MnNi3Mg3O8 [R-3m] by r²SCAN+U -> density-of-states mass of conduction electrons 4.7 m₀, effective density of states for electrons at T = 300 K 2.6e+20 cm^-3, energy separation to the next conduction band of the same spin 0.22 eV, valence-band hole effective mass 3.0 m₀, effective hole mass for density of states calculations 6.4 m₀, hole effective density of states (Nv) at 300 K 4e+20 cm^-3
KTaBr6 [F-43m] by r²SCAN+rVV10 -> density-of-states mass of conduction electrons 6.3 m₀, effective density of states for electrons at T = 300 K 3.9e+20 cm^-3, energy separation to the next conduction band 0.00 eV, valence-band hole effective mass 1.5 m₀, effective hole mass for density of states calculations 6.6 m₀, hole effective density of states (Nv) at 300 K 4.2e+20 cm^-3
PdNa2H2F8 [C2/m] by r2SCAN -> density-of-states mass of conduction electrons 7.7 m₀, effective density of states for electrons at T = 300 K 5.4e+20 cm^-3, energy separation to the next conduction band 0.20 eV, valence-band hole effective mass 34 m₀, effective hole mass for density of states calculations 34 m₀, hole effective density of states (Nv) at 300 K 4.9e+21 cm^-3
ZnN4H8Te [P21] by r²SCAN+rVV10 -> density-of-states mass of conduction electrons 0.73 m₀, effective density of states for electrons at T = 300 K 1.6e+19 cm^-3, energy separation to the next conduction band 0.36 eV, valence-band hole effective mass 5.2 m₀, effective hole mass for density of states calculations 6.9 m₀, hole effective density of states (Nv) at 300 K 4.6e+20 cm^-3
AlGaHgTe2Se2 [C2] by r²SCAN+rVV10 -> density-of-states mass of conduction electrons 0.19 m₀, effective density of states for electrons at T = 300 K 2.1e+18 cm^-3, energy separation to the next conduction band 1.77 eV, valence-band hole effective mass 0.42 m₀, effective hole mass for density of states calculations 0.58 m₀, hole effective density of states (Nv) at 300 K 1.1e+19 cm^-3
cubic cesium silver antimony chloride by r²SCAN+rVV10 -> density-of-states mass of conduction electrons 0.93 m₀, effective density of states for electrons at T = 300 K 2.2e+19 cm^-3, energy separation to the next conduction band 1.87 eV, valence-band hole effective mass 0.42 m₀, effective hole mass for density of states calculations 1.1 m₀, hole effective density of states (Nv) at 300 K 3e+19 cm^-3
YLi2KCl6 [R3] by r²SCAN+rVV10 -> density-of-states mass of conduction electrons 20 m₀, effective density of states for electrons at T = 300 K 2.3e+21 cm^-3, energy separation to the next conduction band 0.01 eV, valence-band hole effective mass 6.7 m₀, effective hole mass for density of states calculations 19 m₀, hole effective density of states (Nv) at 300 K 2.1e+21 cm^-3
PdBa2PoO6 [Fm-3m] by r2SCAN -> density-of-states mass of conduction electrons 3.0 m₀, effective density of states for electrons at T = 300 K 1.3e+20 cm^-3, energy separation to the next conduction band 0.00 eV, valence-band hole effective mass 0.076 m₀, effective hole mass for density of states calculations 0.27 m₀, hole effective density of states (Nv) at 300 K 3.5e+18 cm^-3
C13H14Cl2CoN2 [P21/m] by r²SCAN+rVV10 -> density-of-states mass of conduction electrons 6.4 m₀, effective density of states for electrons at T = 300 K 4e+20 cm^-3, energy separation to the next conduction band of the same spin 0.15 eV, effective hole mass for density of states calculations 19 m₀, hole effective density of states (Nv) at 300 K 2.1e+21 cm^-3, ΔE to next VB (same spin) 0.16 eV
PuHBr2 [R3m] by r²SCAN+rVV10 -> density-of-states mass of conduction electrons 22 m₀, effective density of states for electrons at T = 300 K 2.6e+21 cm^-3, energy separation to the next conduction band of the same spin 0.00 eV, opposite-spin CB edge relative to the overall CB minimum 0.01 eV, effective hole mass for density of states calculations 20 m₀, hole effective density of states (Nv) at 300 K 2.2e+21 cm^-3
SrB5O7F3 [Cmc21] by r2SCAN -> density-of-states mass of conduction electrons 0.62 m₀, effective density of states for electrons at T = 300 K 1.2e+19 cm^-3, energy separation to the next conduction band 0.96 eV, valence-band hole effective mass 4.2 m₀, effective hole mass for density of states calculations 5.5 m₀, hole effective density of states (Nv) at 300 K 3.3e+20 cm^-3
HgMgS2 [Cm] by r2SCAN -> density-of-states mass of conduction electrons 0.21 m₀, effective density of states for electrons at T = 300 K 2.4e+18 cm^-3, energy separation to the next conduction band 1.36 eV, valence-band hole effective mass 0.82 m₀, effective hole mass for density of states calculations 1.4 m₀, hole effective density of states (Nv) at 300 K 4.1e+19 cm^-3
Pr2US5 [Pnma] by r2SCAN -> density-of-states mass of conduction electrons 0.47 m₀, effective density of states for electrons at T = 300 K 8e+18 cm^-3, energy separation to the next conduction band of the same spin 0.14 eV, opposite-spin CB edge relative to the overall CB minimum 0.31 eV, valence-band hole effective mass 3.2 m₀, effective hole mass for density of states calculations 2.5 m₀
CaTi2O10P2 [Fdd2] by r2SCAN -> density-of-states mass of conduction electrons 3.0 m₀, effective density of states for electrons at T = 300 K 1.3e+20 cm^-3, energy separation to the next conduction band 0.09 eV, valence-band hole effective mass 1.7 m₀, effective hole mass for density of states calculations 1.8 m₀, hole effective density of states (Nv) at 300 K 6e+19 cm^-3
CdPuO4 [Cmmm] by r2SCAN -> density-of-states mass of conduction electrons 17 m₀, effective density of states for electrons at T = 300 K 1.7e+21 cm^-3, energy separation to the next conduction band of the same spin 0.31 eV, valence-band hole effective mass 2.2 m₀, effective hole mass for density of states calculations 8.3 m₀, hole effective density of states (Nv) at 300 K 6e+20 cm^-3
C10H6O4 [Fdd2] by r²SCAN+rVV10 -> density-of-states mass of conduction electrons 6.7 m₀, effective density of states for electrons at T = 300 K 4.4e+20 cm^-3, energy separation to the next conduction band 0.00 eV, valence-band hole effective mass 7.4 m₀, effective hole mass for density of states calculations 10 m₀, hole effective density of states (Nv) at 300 K 8.4e+20 cm^-3